C16H10ZnN4S4 [C2], (010)-plane biaxial strain: +1% by rVV10 → hole conductivity effective mass (directional harmonic mean) 4.213 mₑ, E(ε) − E(0) 0.132 meV atom⁻¹, average in-plane normal stress (+ tensile, − compressive) 0.158 GPa